{"formula": "cubic KSrCeSbO6", "sg": "F-43m", "xc": "HSE06", "computed band gap [eV]": 4.03}
{"formula": "orthorhombic TaRuGe", "sg": "Pnma", "xc": "r²SCAN", "computed band gap [eV]": 0.00}
{"formula": "orthorhombic cesium stannate", "sg": "Cmcm", "xc": "HSE06", "computed band gap [eV]": 4.18}
{"formula": "Li8GeO6", "sg": "Cm", "xc": "HSE06", "computed band gap [eV]": 5.40}
{"formula": "rhombohedral RbGeBr3", "sg": "R3m", "xc": "HSE06", "computed band gap [eV]": 1.83, "experiment": "RbGeBr3 (perovskite): band gap 2.74 eV"}
{"formula": "rhombohedral CaGeSe2", "sg": "R-3m", "xc": "r²SCAN", "computed band gap [eV]": 1.65}
{"formula": "tetragonal K2ZnSnSe4", "sg": "I-4", "xc": "HSE06", "computed band gap [eV]": 2.31}
{"formula": "tetragonal La3O4Cl", "sg": "P4/mmm", "xc": "HSE06", "computed band gap [eV]": 3.92}
{"formula": "orthorhombic Rb2ZnSn", "sg": "Cmcm", "xc": "HSE06", "computed band gap [eV]": 0.78}
{"formula": "monoclinic BaSn(PO4)2", "sg": "C2/m", "xc": "HSE06", "computed band gap [eV]": 6.02, "experiment": "optical gap 3.65 eV (UV absorption edge, UV-Vis absorption)"}
{"formula": "orthorhombic Na5AsS4F2", "sg": "Amm2", "xc": "r²SCAN", "computed band gap [eV]": 2.15}
{"formula": "tetragonal Rb3PdF5", "sg": "P4/mbm", "xc": "HSE06", "computed band gap [eV]": 4.71}